Crystal; Space group; Case; Method; Volume [Å³/atom]
Ba2BiNbO6; P4/mmm; at 7.5 GPa; r²SCAN; 15
rhombohedral gallium scandium oxide (GaSc3O6); R-3, rhombohedral; -; SevenNet-l3i5 (machine-learned potential); 12
trigonal ordered In0.25Ga0.75Se0.5S0.5; P3m1, trigonal; -; PET-OMAD-S+D3(BJ) (machine-learned potential); 23
cubic Gd4PtPb intermetallic; F-43m, cubic; -; PBE+U; 29
tetragonal rubidium tin oxide (Rb2Sn2O5); P4/mmm, tetragonal; -; GGA-PBE; 17
monoclinic ordered Cd0.75Zn0.25Se; Cm, monoclinic; -; Stillinger-Weber (force field); 26
NbZr2TiO8; C2/m; -; GGA-PBEsol; 12
trigonal ordered AlSe0.75S0.25; P3m1, trigonal; -; PBE+D3(BJ); 24